DFT results

| Formula | System | Theory | Remark | Result |
|---|---|---|---|---|
| gaseous TiH(NHMe)3 | name: hydridotris(methylamido)titanium | ωB97X-D3(BJ) | - | stockholder (Hirshfeld) charge on Ti 0.48 e; net Hirshfeld charge on the single-atom hydrogen ligand of the central titanium -0.18 e; Hirshfeld charge on each methylamido ligand -0.10 e |
| gaseous Ti(C5Me5)(OMe)⁻ | doublet, anion of: methoxo(pentamethylcyclopentadienyl)titanium | ωB97X-D3(BJ) | a ground state's spin is unsure; more diffuse functions might bind the anion more | stockholder (Hirshfeld) charge on Ti 0.03 e; Hirshfeld charge on the pentamethylcyclopentadienyl ligand -0.61 e; methoxo ligand charge (Hirshfeld) -0.42 e; unpaired spin population on titanium from Hirshfeld analysis 1.11; Hirshfeld spin population on the pentamethylcyclopentadienyl ligand -0.05; Hirshfeld spin population of the methoxide ligand -0.07 |